Calculated properties

W at the Ge position in chalcopyrite ZnGeAs2 (1 out of 10) was studied in DFT-PBEsol, where its calculated HOMO-LUMO energy gap ΔEHL equals 0.000 eV.

In2Ga3AlSb6 in Pm, No. 6 was studied in DFT-r2SCAN, where its calculated HOMO-LUMO energy gap ΔEHL equals 0.165 eV.

Within r²SCAN+rVV10, Ru at the Cd position in rock-salt CdS (1 out of 27) is found to have a calculated HOMO-LUMO energy gap ΔEHL of 0.000 eV.

Ni at the Ti position in c-TiS2 (1 out of 16) was studied in DFT-r2SCAN, where its calculated HOMO-LUMO energy gap ΔEHL equals 0.000 eV.

Within HISS, a neutral S vacancy (next to 2 Sn and 1 Th) in Rb2ThSnS4 in P2/m (32-atom cell) is found to have a calculated HOMO-LUMO energy gap ΔEHL of 1.040 eV.

Within DFT-r2SCAN, a neutral Sn-on-Si antisite (site 5 of 7) in SnGe4Si7 in P3m1 (36-atom cell) is found to have a calculated HOMO-LUMO energy gap ΔEHL of 0.023 eV.

Within PBEsol+D3(BJ), In3Ga4AsSb6 in P1, No. 1 (remark: doubtful: the k-points may have missed a band edge, or a crossing of bands) is found to have a calculated HOMO-LUMO energy gap ΔEHL of 0.086 eV.

Cd at the Al position in orthorhombic GdAlO3 (25% Cd substitution) was studied in DFT-PBEsol, where its calculated HOMO-LUMO energy gap ΔEHL equals 0.000 eV.

Pb4Sn3S4Se3 in Cm, No. 8 was studied in DFT (LDA), where its calculated HOMO-LUMO energy gap ΔEHL equals 0.038 eV.

Within optPBE-vdW, Ba at the Rb position in RbSnBi in P63mc, No. 186 (1 out of 8) is found to have a calculated HOMO-LUMO energy gap ΔEHL of 0.000 eV.

Te at the Al position in zinc-blende AlP (12.5% Te substitution) was studied in DFT-PBEsol, where its calculated HOMO-LUMO energy gap ΔEHL equals 0.000 eV.

Cs substituting for Fr in FrVTe2 in C2/c (25% Cs) was studied in DFT-r2SCAN, where its calculated HOMO-LUMO energy gap ΔEHL equals 0.139 eV.

Within RS-DDH, Fe at the Ag position (site 2 of 2) in Ag3PSe4 in Pmn21, No. 31 (1 out of 12) is found to have a calculated HOMO-LUMO energy gap ΔEHL of 0.562 eV, a M_tot per cell of 3 μ_B and a maximum local spin moment of 3.036 μ_B.

Within evGW0@r²SCAN, Bi at the Te position (site 1 of 3) in Sr6SeTe5 in C2/m, No. 12 (1 out of 15) is found to have a calculated HOMO-LUMO energy gap ΔEHL of 1.139 eV.

A neutral Li interstitial in Ca3STe2 in P-3m1 (24-atom cell) was studied in r²SCAN50, where its calculated HOMO-LUMO energy gap ΔEHL equals 0.000 eV.

P at the Si position (next to 3 Ge and 1 Si) in Ge2Si in P-3m1, No. 164 (1 out of 12) was studied in revTPSS, where its calculated HOMO-LUMO energy gap ΔEHL equals 0.000 eV.

Within DD-PBE0, a neutral F vacancy defect in KGeF2Cl in P21/m, No. 11 (supercell of 40 atoms) is found to have a calculated HOMO-LUMO energy gap ΔEHL of 3.319 eV, a M_tot per cell of 1 μ_B and a maximum local spin moment of 0.313 μ_B.

Within DFT-PBEsol, In substituting for Si in ZrPtSi in Pnma (1 in 8) is found to have a calculated HOMO-LUMO energy gap ΔEHL of 0.000 eV.

Within DFT (LDA), a neutral Sn vacancy defect (site 8 of 8) in Sn4SiGe3 in Pm, No. 6 (supercell of 32 atoms) is found to have a calculated HOMO-LUMO energy gap ΔEHL of 0.000 eV.

Within CAM-B3LYP, TlMo2O2Cl7 in P-1 is found to have a calculated HOMO-LUMO energy gap ΔEHL of 5.637 eV and a maximum local spin moment of 0.879 μ_B.

Ge at the As position in CuGa3As2Se2 in P-4m2, No. 115 (1 out of 8) was studied in optB88-vdW, where its calculated HOMO-LUMO energy gap ΔEHL equals 0.000 eV.

Within DFT-HSE06, Cd at the Ga position (site 1 of 4) in InGa4NAs4 in R3m, No. 160 (1 out of 16) is found to have a calculated HOMO-LUMO energy gap ΔEHL of 0.000 eV.

Au substituting for Sb in SnSb2Te4 in R-3m (1 in 8) was studied in DFT (LDA), where its calculated HOMO-LUMO energy gap ΔEHL equals 0.000 eV.

A neutral U vacancy in UNiO4 in Imma (24-atom cell) was studied in DFT-r2SCAN (remark: doubtful: the moment doesn't fit the electron count, so bands are partly filled on this k-mesh), where its calculated HOMO-LUMO energy gap ΔEHL equals 0.000 eV.